Computed values

L10 AgPd; r2SCAN (remark: doubtful: it includes the strain energy of another functional's geometry); mixing enthalpy (reference states: Ag and Pd, both in space group Fm-3m) -61.98 meV atom⁻¹